rev-vdW-DF2 gives the surface reaction Al(C2H5)2* + TaI5* ⟶ Al(C2H5)2I* + TaI4* on the Al-terminated Al3Ta(110) slab (remark: further bonds break past the saddle) a transition-state Ta–I bond length for the bond being broken of 3.38 Å, a TS Al···I distance (bond formation) of 3.12 Å, a ν‡ (magnitude of the imaginary frequency, fixed slab) of 43 cm^-1, a net adsorbate charge at the transition state from Bader analysis of -2.44 e and a change in forward activation energy on including zero-point energy of 0.00 eV.
rev-vdW-DF2 gives TaNI2(ads) → TaNI(ads) + I(ads) on ε-TaN(10-11) (N termination) (remark: an earlier saddle may be higher) a transition-state Ta–I bond length for the bond being broken of 3.95 Å, a ν‡ (magnitude of the imaginary frequency, fixed slab) of 12 cm^-1, a net adsorbate charge at the transition state from Bader analysis of -0.45 e and a change in forward activation energy on including zero-point energy of 0.00 eV.